Simulation summary

formula	system	theory	remark	result
reaction Ru(C2H5)Cp(CO)2* → Ru(CH3CH)Cp(CO)2* + H* on Ru(0001) precovered with 10.1 H per nm²	slab area 1.59 × 10⁻¹⁴ cm² per cell	harmonic transition-state theory on RPBE//rev-vdW-DF2	the search may have missed a lower arrangement of the layer; may be too fast, as any rise to the separated fragments isn't counted; further bonds break past the saddle	decadic logarithm of the forward rate coefficient in s⁻¹ at 200 °C 8.0; decadic logarithm of the forward rate coefficient in s⁻¹ at 300 °C 8.8; decadic logarithm of the forward rate coefficient in s⁻¹ at 400 °C 9.3; log10 of the probability of reaction per impinging gas molecule at 300 °C, provided the layer does not block it -10.7
isolated neutral Zr–Cs atom pair	most stable electronic state found within the spin-unrestricted approach	scalar-relativistic CCSD(T)	less sure, as one determinant describes the pair poorly; unlike r2SCAN's	2M_S at R = 2.6 Å 3